Computed values

At the HSE06 at r2SCAN's lattice level, the N_O-Vac_Y complex in C-type yttria (defect charge +1, C1 point symmetry) (remark: the defect has a further local mode, which wasn't calculated) shows a mean N–O distance (defect N to 2 O neighbours) of 1.353 angstrom.
According to HSE06 at r2SCAN's lattice, the N_O-Y_Hf complex in ordered Hf₀.₅Zr₀.₅O₂ (Pc) (polar orthorhombic phase, alternating Hf and Zr (001) planes, +3 charge state, 3-fold coordinated O site, C1 symmetry) has a mean N–O distance (defect N to 2 O neighbours) of 1.329 angstrom.
According to PBEsol at r2SCAN's lattice, the Ca_Zr-N_O complex in m-zirconium dioxide (charge state +3, 3-fold coordinated O site, C1 symmetry) (remark: the structure may be metastable in r2SCAN) has a mean N–O distance (defect N to 2 O neighbours) of 1.270 angstrom.
At the RPBE at r2SCAN's lattice level, Mg on Sc's site next to N on O's site in cubic Sc2O3 (Ia-3) (charge +3, C1 symmetry) shows a mean N–O distance (defect N to 2 O neighbours) of 1.374 angstrom and a mean Mg–O distance (defect Mg to 3 O neighbours) of 2.005 angstrom.